Computed values

- cubic Ta2WRu (#225): DFT-r2SCAN theoretical band gap 0.0 eV